Calculated properties

Within HSE06 (partly with r²SCAN force constants) + T-matrix and Boltzmann transport, Pt on the Si site in 4H-silicon carbide (4H, hex. Si site, net charge +2, 1E+20 defects/cc, excl. free-carrier scattering, orientation avg.) (remark: the same calculation in r2SCAN missed its lab check on dopants that give free carriers; from a small supercell, whose images affect the defect strongly) is found to have a lattice thermal conductivity at 300 K with defect scattering from the mass difference only of 143 W/mK.